{"compound": "CH3CH(CH3)OH(a) → CH3C(CH3)OH(a) + H(a) on the Ru(0001) facet", "method": "harmonic transition-state theory on rev-vdW-DF2", "remark": "this method missed its lab check on barriers", "log10 of the forward rate constant in s⁻¹ (200 °C)": 5.4, "log10 of the forward rate constant in s⁻¹ (300 °C)": 6.7, "log10 of the forward rate constant in s⁻¹ (400 °C)": 7.6, "log10 of the backward rate constant in s⁻¹ (300 °C, per site at unit coverages)": 5.4, "log10 of the reaction probability per collision from the gas (300 °C)": -2.2}
{"compound": "the reaction MoI* → Mo* + I* on Mo(110) precovered with 14.3 Si per nm²", "system": "1.12 nm² cell", "method": "harmonic transition-state theory on optB88-vdW//rev-vdW-DF2", "remark": "the same calculation in rev-vdW-DF2 missed its lab check on clean surfaces' barriers; the surface itself rearranges; an adsorbed state may be short-lived; the layer rearranges into a higher form than its reference, and a lower one may exist", "log10 of the forward rate constant in s⁻¹ (200 °C)": 9.7, "log10 of the forward rate constant in s⁻¹ (300 °C)": 10.3, "log10 of the forward rate constant in s⁻¹ (400 °C)": 10.8}